carbon-depositing step CHC* → CH* + C* on the (111) face of iridium
functional: harmonic transition-state theory on r2SCAN+rVV10//rev-vdW-DF2
remark: the same calculation in rev-vdW-DF2 missed its lab check on barriers
log10 of the forward rate constant in s⁻¹ at 200 °C: 5.1
log10 of the forward rate constant in s⁻¹ at 300 °C: 6.4
log10 of the forward rate constant in s⁻¹ at 400 °C: 7.3
log10(k$_{rev}$/s⁻¹) at 300 °C, per site at unit coverages: -0.4

Ni/Si-terminated NiSi(111) with one Ni atom 1.7 Å below the surface replaced by Ru, axes chosen so that b < a < c
functional: RPBE on rescaled rev-vdW-DF2 geometries
remark: the same calculation in rev-vdW-DF2 missed its lab check on pure metals
Ru-for-Ni substitutional energy E$_{subst}$ (reference states: pure solid Ru, pure ferromagnetic solid Ni): -0.22 eV
segregation energy relative to the equivalent site 4.0 Å below the surface (negative if this site is favored): -0.22 eV